Computed values

crystal & symmetry & system & theory & remark & result \\
\hline
4H-SiC & P63mc & Mg on Si's site next to Sc on Si's site, in its lowest form at each charge & DD-r2SCAN & the spin is unsure; not checked against measurements & minimum principal component of the elastic dipole tensor for q = 0 (positive = expansive) 21.2 eV; intermediate principal elastic dipole component, charge 0 (sign convention: positive = expansive) 26.2 eV; highest principal component of the elastic dipole tensor, P_max (charge state 0, positive for expansion of the host) 26.9 eV \\
GaN & - & Sn–Mn defect pair (Sn(Ga)–Mn(Ga)), most favourable atomic arrangement for each defect charge & DFT-HSE06 & not checked against measurements & P_min (q = +1, E_F at VBM), lowest principal value of the elastic dipole tensor P_ij (P > 0 for expansion) 4.3 eV; elastic dipole tensor, middle principal component, q = +1, E_F at VBM, positive if the defect expands the lattice 11.3 eV; largest principal value of the elastic dipole tensor in charge state +1 with the Fermi level at the VBM (positive for lattice expansion) 14.3 eV \\